| compound | case | functional | remark | solution energy (taking up monoclinic HfO2 and giving off monoclinic ZrO2) [eV per Hf] | magnitude of the change on doping in the vacuum-level step [eV] |
|---|---|---|---|---|---|
| a free-standing (101) film of 6 cation layers cut from tetragonal (P42/nmc) ZrO2 | indexed on a 3.6 × 3.6 × 5.2 Å cell, bare, doped with 1 Hf for Zr per 45 Å² cell, dopants in the middle layers | r2SCAN on r2SCAN+rVV10 geometries | not checked against measurements | 0.069 | 0.00 |